Relaxed structures from a DFT study of InMe3 adsorbed on β-Si3N4(0001) with 6.0 Si-H and 6.0 NH per nm²

They can include metastable forms and reference structures, such as a clean host or a free molecule. Learned potentials proposed many of the starting structures, and made any amorphous part.

A slab (C3H45InN60Si45), relaxed in r2SCAN+rVV10 with the first 60 atoms held:
154
Lattice="13.1581 0 0 -6.5791 11.3953 0 0 0 29" pbc="T T F"
H 10.907 0.976 5
H 6.859 1.361 5
H 1.971 1.461 5
H 4.328 4.775 5
H 0.28 5.159 5
H 8.55 5.26 5
H -2.251 8.573 5
H 6.859 8.957 5
H 1.971 9.058 5
H 4.546 1.866 5.36
H -0.657 2.727 5.36
H 9.268 3.005 5.359
H -2.033 5.664 5.36
H 5.922 6.525 5.36
H 2.689 6.803 5.359
H 4.546 9.463 5.36
H -0.657 10.323 5.36
H -3.89 10.602 5.359
N 8.772 0 6.197
Si 10.487 0.212 6.197
Si 7.731 1.379 6.197
Si 1.52 2.207 6.197
N -0.203 2.392 6.197
N 4.609 2.426 6.197
N 8.752 2.779 6.197
N 2.193 3.798 6.197
Si 3.908 4.011 6.197
Si 1.152 5.177 6.197
Si 8.099 6.006 6.197
N -1.97 6.225 6.197
N 6.376 6.191 6.197
N 2.173 6.577 6.197
N -4.386 7.597 6.197
Si -2.672 7.809 6.197
Si 7.731 8.975 6.197
Si 1.52 9.804 6.197
N -0.203 9.989 6.197
N 4.609 10.023 6.197
N -4.406 10.375 6.197
N 4.386 0 7.649
N 10.985 1.02 7.649
N 1.97 1.372 7.649
N 6.782 1.406 7.649
Si 5.059 1.591 7.649
Si -1.152 2.42 7.649
Si 9.251 3.586 7.649
N -2.193 3.799 7.649
N 4.406 4.818 7.649
N 0.203 5.205 7.649
N 8.549 5.171 7.649
Si -1.52 5.389 7.649
Si 5.427 6.218 7.649
Si 2.672 7.384 7.649
N 4.386 7.597 7.649
N -2.173 8.617 7.649
N 1.97 8.969 7.649
N 6.782 9.003 7.649
Si 5.059 9.188 7.649
Si -1.152 10.017 7.649
Si -3.908 11.183 7.649
N 8.772 -0.001 9.111
Si 10.487 0.2 9.085
Si 7.738 1.386 9.095
Si 1.509 2.212 9.094
N -0.219 2.392 9.103
N 4.616 2.413 9.104
N 8.762 2.79 9.106
N 2.192 3.799 9.111
Si 3.909 4 9.095
Si 1.16 5.184 9.095
Si 8.088 6.009 9.095
N -1.963 6.211 9.104
N 6.36 6.191 9.104
N 2.181 6.59 9.104
N -4.386 7.596 9.11
Si -2.67 7.798 9.095
Si 7.74 8.982 9.094
Si 1.507 9.807 9.094
N -0.22 9.99 9.105
N 4.616 10.01 9.104
N -4.399 10.388 9.104
N 10.964 1.023 10.523
N 1.977 1.39 10.534
N 6.79 1.383 10.533
N 4.383 4.821 10.533
N 0.213 5.187 10.534
N 8.562 5.189 10.534
N -2.199 8.619 10.534
N 1.981 8.989 10.535
N 6.793 8.983 10.533
Si 5.074 1.59 10.569
Si -1.157 2.41 10.57
Si 9.243 3.602 10.571
Si -1.503 5.392 10.572
Si 5.418 6.203 10.569
Si 2.664 7.401 10.568
Si 5.081 9.185 10.565
Si -1.166 10.002 10.569
Si -3.92 11.198 10.571
N 4.382 0.001 10.682
N -2.191 3.799 10.683
N 4.386 7.599 10.682
Si 10.454 0.237 11.965
Si 7.695 1.353 12.009
Si 1.562 2.198 12.009
N -0.147 2.363 11.96
N 4.604 2.493 11.952
N 8.7 2.739 11.954
Si 3.894 4.053 12.008
Si 1.123 5.152 12.008
Si 8.14 5.996 12.009
N 6.434 6.162 11.951
N -1.974 6.291 11.957
N 2.122 6.544 11.953
Si -2.683 7.85 12.011
Si 7.699 8.944 12.01
Si 1.551 9.788 12.009
N -0.151 9.959 11.955
N 4.608 10.091 11.953
N -4.469 10.343 11.956
N 2.191 3.801 12.157
N -4.387 7.598 12.156
N 2.187 11.393 12.154
H 4.545 1.935 12.795
H -0.574 2.79 12.775
H 9.141 3.028 12.819
H -2.004 5.745 12.81
H 5.976 6.469 12.8
H 2.626 6.779 12.798
H 4.526 9.531 12.792
H -0.61 10.262 12.804
H -3.984 10.594 12.808
H 10.949 1.056 13.111
H 2.024 1.399 13.164
H 6.783 1.364 13.173
H 4.365 4.84 13.169
H 0.208 5.169 13.168
H 8.58 5.194 13.17
H -2.214 8.639 13.171
H 2.004 8.995 13.174
H 6.778 8.954 13.168
H 10.945 3.801 13.653
H 0.09 0.069 14.413
C -2.101 3.657 14.732
H -1.179 4.153 15.04
In 11.084 1.512 15.207
H 10.214 4.148 15.22
C -0.175 0.473 15.393
H 8.35 1.177 15.383
H 2.543 10.979 15.357
H 0.62 1.152 15.705
C 9.192 0.595 15.76
H 6.342 11.044 16.104
H 9.108 0.534 16.846

The free adsorbate (C3H9In), relaxed in r2SCAN+rVV10:
13
C3H9In
In -0.002 0.001 -0.033
C 0.24 2.157 -0.028
H 0.294 2.51 1.004
H -0.604 2.653 -0.507
H 1.162 2.452 -0.529
C 1.747 -1.283 0.001
H 2.604 -0.798 -0.465
H 1.553 -2.231 -0.501
H 2.01 -1.503 1.038
C -1.989 -0.871 -0.01
H -2.271 -1.094 1.021
H -2.731 -0.188 -0.421
H -2.014 -1.807 -0.569
